First-principles data

* alpha-pentatantalum trisilicide: r2SCAN resistivity at 300 K of a square wire 8 nm wide in r2SCAN 79.1 μΩ cm
* C3Hf2V2 in C2/m, No. 12: r2SCAN resistivity at 300 K of a square wire 8 nm wide in r2SCAN 40.4 μΩ cm